Calculated properties

HSE06 hybrid DFT run on zinc selenide (ZnSe), substitutional Al on the Zn site (Al_{Zn}), q = +1 finished: shortest Al–Se distance around Al (×4) = 2.42 Å, spring constant along the Al–Se axis for each of the 4 nearest Se atoms = 5.7 eV/Å²